{"formula": "bare Mo(110) vs. a-SiO2 (4.1 OH/nm²)", "case": "initial uptake of MoCl5 after the inhibitor trimethoxy(phenyl)silane (100 Pa; a full layer wherever it stays), precursor pressure at the surface 10 Pa", "xc": "transition-state theory on r2SCAN+rVV10 (no better than guessing on published processes)", "remark": "this method missed its lab check on sticking probabilities; first steps on ideal surfaces, not a film's selectivity; one patch of a glass that a learned potential made; the slab has a lower form; this approach missed its lab check on selectivity; uptake on Mo(110) may be too high; uptake on SiO2 may be too low", "log10[uptake rate on Mo(110) / uptake rate on SiO2] at 250 °C": 1.0, "log10[uptake rate on Mo(110) / uptake rate on SiO2] at 400 °C": 1.8, "log10[uptake rate on Mo(110) / uptake rate on SiO2] at 550 °C": 2.2}